Computed values

| crystal | space group | case | theory | remark | result |
|---|---|---|---|---|---|
| IrSbP | P2_1/c | Si_P | HSE06 | - | (-1/0) charge transition level above the VBM 0.01 eV; (-1/0) charge transition level below the CBM 1.45 eV |
| BaPt2S3 | P41212 | (100) surface, ending in Pt over S | r2SCAN | - | work function Φ 4.5 eV |
| Ba2Sn0.722Zr0.278O4 | I4/mmm | random solid solution | r2SCAN | - | mean atomic volume 17 Å³/atom |
| quartz (SiO2) | P3_221 | (N_O–N_O) defect complex | PBE0 | the host may rearrange around N_O–N_O(+3); N_O–N_O(+3) may not be converged; the host may rearrange around N_O–N_O(+2) | (+2/+3) charge transition level above the VBM 1.09 eV |
| Ruddlesden-Popper Zn2K3F7 | - | In_Zn | r2SCAN with HSE06 band edges | - | no-phonon line energy for hole trapping by the defect in charge state -1 4.69 eV; Franck-Condon shift dFC for capture of a hole by a center of charge -1 2.32 eV; Eem (radiative h⁺ capture, initial charge -1) 2.37 eV; photoluminescence linewidth at 300 K for recombination of a valence-band hole with the defect in charge state -1 0.87 eV |
| BiBaSbO6 | P-31c | H_i, Δμ from equilibrium with the host's decomposition products | r2SCAN with HSE06 band edges | further charges may be stable | formation energy with the Fermi level at midgap 0.02 eV |
| bixbyite Y2O3 | - | (Hf_Y–V_Y) defect complex | r2SCAN | the host may rearrange around Hf_Y–v_Y(+1) | Eb (> 0 is attractive) for Hf_Y^{+1} + V_Y^{0} -> (Hf_Y-V_Y)^{+1} 0.34 eV |
| fluorite-type CoSi2 | Fm-3m | dilute solid solution of tin | r2SCAN | it replaces Si; with a chemical potential of -0.25 eV for the replaced atom | heat of solution ΔH_sol from the pure element 1.59 eV |
| HgCdSe2 | Cm | (30-1) surface, ending in half a plane of HgCdSe2 over HgCdSe2, from the bulk band edges | HSE06 | - | ionization energy 6.1 eV |
| (11-20)-oriented GaZnAsS surface | R3m | outermost layer GaZnAsS, subsurface GaZnAsS, from the bulk band edges | HSE06 | - | ionization energy 5.5 eV |
| Si-I | - | (V_Si–O_i) defect complex | HSE06 | - | Eb (> 0 is attractive) for EF at the VBM 1.75 eV; Eb (> 0 is attractive) for EF at midgap 1.91 eV; Eb (> 0 is attractive) for neutral defects 1.91 eV |
| (10-10)-oriented Ir2CaP2 surface | P3_221 | outermost layer P, subsurface Ir and, on the other side, outermost layer P, subsurface Ca | r2SCAN | - | mean specific surface energy 1.36 J/m²; directionally averaged mean tensile surface stress f 1.5 N/m |